Simulation summary

ZrO2(-111) (monoclinic, clean surface), surface Zr atom (bonded to 6 O, and to N of the adsorbate; 1.1 Å below the adsorbate-free surface's top heavy atom; one of 4 alike) beside the adsorbed product of the step Hf(NMe2)3* → Hf(NMe2)2* + NMe2* (earlier: Hf(NMe2)4 dissociates at its bond to NMe2), adsorbate coverage of 0.75 per nm² by HSE06 ΔSCF on r2SCAN+rVV10 geometries (remark: its lab check passed, but had no case like this; its calibration, in a metal, may not carry over; the product may have lower forms; less sure for a transition metal in a compound) -> core-level Zr 3d5/2 binding energy (from the vacuum level of the adsorbate-free surface, calibrated to one measured line) 186.64 eV
fluorinated wurtzite ZnO(10-10) with 11.9 F per nm², F atom (bonded to Mo, and to Zn of the surface; one of 2 alike) of intact adsorbed MoF6, adsorbate coverage of 0.75 per nm² by PBEsol ΔSCF on r2SCAN+rVV10 geometries (remark: not checked against measurements; the surface is metastable, as it has a lower form; partly dissociated, with a bond stretched by over 18%; at best metastable, as a reacted form is lower; a bond of the surface opens) -> core-level F 1s binding-energy shift (relative to F bonded to Mo in gaseous MoF6) -1.65 eV
gold interstitial in amorphous Ti35Al15N50, largest interstitial voids as initial sites, relaxed, arithmetic mean over sites by RPBE on r2SCAN geometries (remark: not checked against measurements; a learned potential made the glass; the glass settled further at some sites) -> solution energy (against bulk Au) 1.01 eV
GaN, (As_N + N_i) complex, N↑ − N↓ equivalent to 1 μB at q = +2 and 0 μB at q = +1 by HSE06 (remark: it has rearranged away from the named sites; one charge is never the lowest (negative U); the pair isn't bound at some charges) -> transition level above valence band (+2/+1) 1.14 eV, transition level below conduction band (+2/+1) 2.08 eV
a-In–Ga–Zn–O with cation ratio In:Ga:Zn = 1:4:1, In atom (bonded to 6 O at 2.08 to 2.44 Å), pristine structure from quench run 7 by r2SCAN (remark: such values missed their lab check, which had only other elements; a learned potential made the glass; the sign means little, as η is near 1) -> quadrupole coupling C_Q of ¹¹⁵In -270 MHz, field-gradient asymmetry η 0.90
Co(0001) (clean surface), W atom (bonded to 6 F, and to Co of the surface) of intact adsorbed WF6, adsorbate coverage of 1.19 per nm² by PBEsol ΔSCF on r2SCAN+rVV10 geometries (remark: its lab check passed, but had no case like this; partly dissociated, with a bond stretched by over 18%; its calibration, in a metal, may not carry over; about the mean of a spin-split line; less sure for a transition metal in a compound) -> core-level W 4f7/2 binding energy (from the Fermi level, calibrated to one measured line) 33.90 eV
HfO2(-111) (monoclinic, clean surface), surface Hf atom (bonded to 6 O, and to O of the adsorbate; 0.9 Å below the adsorbate-free surface's top heavy atom; one of 2 alike) beside intact adsorbed CoCp(CO)2, adsorbate coverage of 0.76 per nm² by r2SCAN on r2SCAN+rVV10 geometries (remark: less sure, as electrons probably drifted into a level that the hole pulls down) -> Bader charge of Hf (with the core hole, counting its charge) 2.77 e
SiC in P63mc, Ti on Si's site at the threading edge (a-type) dislocation, 4H polytype, Burgers vector 1/3⟨11-20⟩, line along [0001], glide plane (1-100), lowest core structure found, one defect per 10.1 Å of line by HSE06 on r2SCAN geometries (remark: the same calculation in r2SCAN missed its lab check in Si; may not be converged with the cell's size; a better reconstructed core would probably bind less) -> binding energy to the dislocation (positive if they attract, Fermi level 0.97 eV above the valence band) 2.60 eV, binding energy to the dislocation (positive if they attract, Fermi level 1.89 eV above the valence band) 2.75 eV
interstitial H near the a-Al2O3/a-SiO2 interface, 4.3 Å from interface 2 in a-SiO2, bonded to 1 O for q = +1 and to 1 Si for q = -1 by HSE06 (remark: one site in one model; its rebonding leaves an atom further out short of a bond; the H stays a proton, with its electrons on the stack's own atoms; its depth differs with its charge; this method missed its lab check) -> effective correlation energy U (charge 0) -1.13 eV
bare Ni(111), ordered monolayer of the thiol C10H5F17S (R-SH → RS* + ½ H2, R = 1H,1H,2H,2H-perfluorodecyl), 3.21 molecules per nm², 1 per cell by optB88-vdW on rev-vdW-DF2 geometries (remark: not checked against measurements; noisy by about 0.05 eV) -> work function of the uncoated surface 5.38 eV
bare Pd(111), C atom (in C2H5Zn; bonded to 3 H and C) of the adsorbed product of the step ZnEt2 → ZnEt* + Et*, coverage 0.95 per nm² by r2SCAN on r2SCAN+rVV10 geometries (remark: the product may have lower forms) -> Bader charge of C (ground state) 0.02 e, Bader charge of C (with the core hole, counting its charge) -1.09 e, adsorbate's gain of Bader electrons with the core hole (which overstates the charge transfer) 0.49
elementary step O3* → O2* + O* on EtCp-covered Ir(111) (1.2 EtCp nm⁻²), 1.61 nm² surface supercell by harmonic transition-state theory on r2SCAN+rVV10//rev-vdW-DF2 (remark: the same calculation in rev-vdW-DF2 missed its lab check on clean surfaces' barriers; an adsorbed state may be short-lived; it may split as it lands; no saddle, as the path falls straight to the products) -> log10 of the forward rate constant in s⁻¹ (200 °C) 11.8, log10 of the forward rate constant in s⁻¹ (300 °C) 11.9, log10 of the forward rate constant in s⁻¹ (400 °C) 12.0
an adatom of H on the S face on free-standing monolayer MoSSe (Janus 2H) by HSE06 -> lowest stable charge 0.00 e
amorphous SiO2 containing 1.4 free OH per nm², ligand transfer O* + CH3COCl → O-CO(CH3)* + Cl*, which hands Cl to a top Si atom (originally bonded to 4 O), surface unit cell of 1.45 nm² by transition-state theory on HSE06-D3(BJ)//r2SCAN+rVV10 (remark: not checked against measurements; a higher saddle may lie on the way; a lower path may exist; one patch of a glass that a learned potential made; the barrier may be largely the molecule's release from another site; the site is in a strained three-membered ring; the surface is metastable, as it has a lower form) -> log10 of the rate of crossing the barrier in s⁻¹ (from the gas at 1 Torr, per free site, 150 °C) -11.6, log10 of the rate of crossing the barrier in s⁻¹ (from the gas at 1 Torr, per free site, 250 °C) -9.4, log10 of the rate of crossing the barrier in s⁻¹ (from the gas at 1 Torr, per free site, 350 °C) -7.8, log10 of the rate constant of crossing the barrier in s⁻¹ (from the adsorbed state, 150 °C) -9.0, log10 of the rate constant of crossing the barrier in s⁻¹ (from the adsorbed state, 250 °C) -4.7, log10 of the rate constant of crossing the barrier in s⁻¹ (from the adsorbed state, 350 °C) -1.9
unmodified molybdenum (110), ordered monolayer of the thiol C7H8S (R-SH → RS* + ½ H2, R = benzyl), areal density 4.09 nm⁻², 2-molecule supercell by optB88-vdW on rev-vdW-DF2 geometries (remark: not checked against measurements; noisy by about 0.05 eV) -> work function of the uncoated surface 4.85 eV
Hf in P6_3/mmc, sheared along [-12-10] on (10-10), cell otherwise free to relax by RPBE (remark: the same calculation in r2SCAN missed its lab check) -> ideal shear strength (first peak of the true stress) 4.28 GPa
AlN in P6_3mc, ordered alloy with O substituting for 1 of 8 N atoms, wurtzite structure, neutral Al8N7O supercell, space group Cm, sheared on (10-10) along [-12-10], all other stress components relaxed by r2SCAN (remark: the cell distorts with no load, and only one orientation of that was followed) -> strain energy (at 1.4% shear strain) 0.7 meV/atom, strain energy (at 3.5% shear strain) 4.4 meV/atom, strain energy (at 7% shear strain) 17.5 meV/atom, strain energy (at 10.5% shear strain) 39.0 meV/atom, strain energy (at 14% shear strain) 67.8 meV/atom, strain energy (at 17.5% shear strain) 102.6 meV/atom
β-Si3N4(0001) (NH2: 6.0 nm⁻², NH: 6.0 nm⁻²), band of the rock of NH2 bonded to two Si (one mode per cell) at the reacting site after the step N-H* + MoF6 → N-MoF5* + HF, 1.5 nm² supercell by r2SCAN+rVV10 (remark: not checked against measurements; other bonds also changed, which the equation doesn't show; the product may have lower forms) -> infrared intensity (per cell, field normal to the surface) 2.6 km/mol
aqueous cleavage of the Si-N bond of Si(SiH3)3-NHSiH3 (a cluster model of silicon-rich nitride) by F⁻, microsolvated by 3 extra waters, 1 mol/L etchant, associative route by LC-ωPBE-D3(BJ)/SMD//B3LYP-D4 (remark: this method missed its lab check) -> Gibbs energy of the reactant complex relative to the separated reactants (25 °C) 35.7 kJ/mol, Gibbs energy of the first transition state relative to the separated reactants (Si-F forms, 25 °C) 64.0 kJ/mol, Gibbs energy of the first intermediate relative to the separated reactants (adduct, 25 °C) 53.2 kJ/mol, Gibbs energy of the second transition state relative to the separated reactants (H transfer, 25 °C) 75.9 kJ/mol, Gibbs energy of the second intermediate relative to the separated reactants (adduct, 25 °C) 74.2 kJ/mol
bare GaAs (110) substrate, C atom (bonded to 3 F and C; C-F 1.34 to 1.35 Å, C-C 1.53 Å) of intact adsorbed hexafluoroacetylacetone (enol), adsorbate coverage of 0.74 per nm² by PBEsol ΔSCF on r2SCAN+rVV10 geometries (remark: not checked against measurements) -> core-level C 1s binding-energy shift (relative to C bonded to 3 F and C in gaseous Hhfac, 1.32, 1.34, 1.35 and 1.54 Å from its heavy neighbours) -2.18 eV
a-In-Ga-O (cation ratio In:Ga = 3:1), Ga atom (bonded to 4 O at 1.81 to 1.86 Å) (the highest in coupling of 3 such), pristine structure from quench run 7 by r2SCAN (remark: such values missed their lab check; a learned potential made the glass) -> quadrupole coupling C_Q of ⁷¹Ga 12.1 MHz, field-gradient asymmetry η 0.73
HfZrO4 in Pc, La on Zr's site next to Ti on Hf's site, polar orthorhombic phase, Hf and Zr in alternate (001) planes, charge 0, spin 1/2, about C1 symmetry, nucleus: O with 2 Zr at 2.04 to 2.17 Å and 1 Hf at 2.13 Å, 2.71 Å from the atom with the most spin by DD-PBE0 on HSE06 geometries (remark: a lower, rearranged state exists) -> isotropic ¹⁷O hyperfine coupling a -2.04 MHz, axial ¹⁷O hyperfine coupling b (A∥ = a + 2b) -3.50 MHz, quadrupole coupling eQVzz/h of ¹⁷O 1.48 MHz, net spin on the atom (in its Voronoi cell) 0.019 electrons
CH3CH(CH3)OH(ads) → CH3CH(CH3)O(ads) + H(ads) on Ru(0001) at a Cl precoverage of 5.9 nm⁻², 1.02 nm² surface supercell by harmonic transition-state theory on optB88-vdW//rev-vdW-DF2 (remark: the same calculation in rev-vdW-DF2 missed its lab check on clean surfaces' barriers; may be too fast, as any rise to the separated fragments isn't counted) -> log10 of the forward rate constant in s⁻¹ (200 °C) 3.5, log10 of the forward rate constant in s⁻¹ (300 °C) 5.1, log10 of the forward rate constant in s⁻¹ (400 °C) 6.3
CH3Br adsorbed on Si-terminated ZrSi2(021) (axes c < a < b) by detailed balance with unit sticking on r2SCAN+rVV10//rev-vdW-DF2 (remark: the same calculation in rev-vdW-DF2 missed its lab check on binding energies) -> log10 of the desorption rate constant in s⁻¹ (200 °C) 9.6, log10 of the desorption rate constant in s⁻¹ (300 °C) 10.5, log10 of the desorption rate constant in s⁻¹ (400 °C) 11.1